Simulation summary

crystal & symmetry & case & theory & theoretical band gap [eV] \\
\hline
GeSc$_{3}$Te$_{2}$ & Fddd, orthorhombic & (010) surface plane, d$_{slab}$ = 8.5 Å & HISS & 0.00 \\
CuRu$_{3}$Ta$_{2}$Ti$_{2}$ & R3m, rhombohedral & (11$\bar{2}$0) surface plane, d$_{slab}$ = 4.4 Å & HSE06 & 0.00 \\
Cs2NiBr5 & I4mm & (100) surface, 7.5 Å film & HSE06 & 1.24 \\
Fe$_{6}$GaGe & P$\bar{6}$m2, hexagonal & - & HSEsol & 0.00 \\